| Formula | Symmetry | Theory | Result |
|---|---|---|---|
| Ca₂FeGaO₅ | Pnma, orthorhombic | r²SCAN+U | bulk elastic modulus 140 GPa |
| MnCo₄Ni₈ | C2/m, monoclinic | DFT (r2SCAN) | net magnetization 1.3 μB per atom |